With r2SCAN shifted to the HSE06 gap, we obtain for cobalt iron rhodium sulfide (CoFeRh4S8) (F-43m) a long-wavelength refractive index of 3.80, an electronic contribution to the dielectric constant of 14.4, a n at 589 nm of 4.72, an energy at which direct absorption first reaches 1 per micrometre of 1.57 eV, a calculated absorption onset relative to the band gap of 0.14 eV and an energy at which direct absorption first reaches 10 per micrometre of 1.67 eV. With DFT (r2SCAN), we obtain for MgIr4Zn2Ge (P4/mmm) a magnitude of e²qQ/h at the Ge site of 3.48 MHz and a highest nuclear quadrupole resonance frequency of germanium of 0.580 MHz. With DFT (r2SCAN), we obtain for Y3TiPt12 intermetallic (P4/mmm) a calculated Eg (with SOC) of 0.00 eV. Calculations on ScRhZn4 (F-43m) with DFT (r2SCAN) yield a cell volume per atom of 14.3 Å³ per atom. Calculations on MgPt3Ga3 intermetallic (R-3) with DFT (r2SCAN) yield a cell volume per atom of 16.3 Å³ per atom. With DFT (r2SCAN), we obtain for CaEu2ReO6 (P21/c) a mean Bader basin volume V_Bader of Ca of 10.9 Å³, a mean Bader basin volume V_Bader of Eu of 16.6 Å³, a mean Bader basin volume V_Bader of Re of 10.0 Å³ and a mean Bader basin volume V_Bader of O of 13.3 Å³. Calculations on LaCuO3 (P4/mbm) with DFT (r2SCAN) yield a net magnetization of 0.00 Bohr magnetons per atom. Calculations on yttrium iron rhodium germanide (YFeRhGe2) (I-4m2) with DFT (r2SCAN) yield a largest local spin moment inside an integration sphere of 2.86 μB.